[LAK on r²SCAN geometries] amorphous In-Zn-O with In:Zn = 1:5, Zn atom (bonded to 4 O; 3.97 Å from the defect) at an O vacancy holding one H (charge +1; as H on metal; the missing O was bonded to 4 Zn; nearest metals Zn at 1.9 Å, Zn at 1.9 Å, Zn at 2.1 Å, Zn at 2.6 Å and Zn at 3.2 Å) (remark: such values missed their lab check; a learned potential made the glass): C_Q(⁶⁷Zn) = 20.9 MHz
[transition-state theory on HSE06-D3(BJ)//r²SCAN+rVV10] α-cristobalite SiO2(101) terminated by 4.9 non-geminal single silanol groups per nm², reaction O-V(C5H5)* + H2O → O-V(OH)* + CpH (co-reactant's ligand exchange; following O-H* + VCp2 → O-V(C5H5)* + CpH; the grafted V is bonded to one O and one OH of the surface), 1.63 nm² cell (remark: r2SCAN+rVV10 missed its lab check on barriers; a lower path may exist; the products lie above the transition state): log10 of the rate coefficient in s⁻¹ for crossing the barrier out of the adsorbed state at 300 °C = 1.8, log10 of the rate coefficient in s⁻¹ for crossing the barrier out of the adsorbed state at 400 °C = 3.3
[DFT (PBEsol)] polar orthorhombic HfO2 (No. 29) with 1.56% of the anions replaced by C and 1.56% of the O sites vacant to balance charge, stress-free, Hf32CO62 cell, lowest unconstrained path found for polarization reversal in 32 formula units (remark: not checked against measurements): energy barrier for polarization reversal = 43.5 meV per formula unit
[PBEsol on HSE06 geometries] tetragonal strontium titanate (I4/mcm, #140), Ag_Ti, charge -1, spin 1, about C1 symmetry, nucleus: Ti with 6 O at 1.88 to 2.04 Å, 3.94 Å from the atom with the most spin (remark: not checked against measurements; some of the distortion may be the host's own): nuclear quadrupole coupling constant CQ of ⁴⁷Ti = -17.9 MHz
[rev-vdW-DF2//r²SCAN+rVV10] Mo(211) slab, initially bare, with S surface coverage of 2.1 atoms per square nanometre, 0.97 nm² cell (remark: r2SCAN+rVV10 missed its lab check on level shifts; r2SCAN+rVV10's magnetism here may be an artefact): vacuum level relative to the Fermi level = 4.49 eV, work function change upon surface modification = 0.14 eV
[r²SCAN+rVV10] In_3 cluster on H-terminated 4H-SiC(0001) (one H per top-layer Si atom), unreacted with the surface (remark: this method missed its lab check): relative energy of the upright or heaped isomer with respect to the flat-lying isomer = 0.01 eV
[r²SCAN on HSE06 geometries] cubic yttrium oxide, Zr_Y-Zr_Y complex, charge -1, spin 1/2, on the Y site with 6 O at a mean 2.28 Å and the Y site with 6 O at a mean 2.28 Å, about C1 symmetry, nucleus: Y with 6 O at 2.25 to 2.36 Å, 3.76 Å from the atom with the most spin: spin density integrated over the atom's Voronoi cell = 0.062 electrons
[HSE06-D3(BJ)//r²SCAN+rVV10] H/GaN(000-1), neutral As atom on N's site, H on three top atoms in four, 1.05 nm² cell (remark: r2SCAN+rVV10 missed its lab check): segregation energy E(covered top-layer site) − E(atomic layer 5) = -0.50 eV, segregation energy from the fifth atomic layer to a threefold top-layer site (negative if favourable) = -2.60 eV, fifth-to-third atomic layer segregation energy ΔE_seg (negative when energetically favored) = -0.36 eV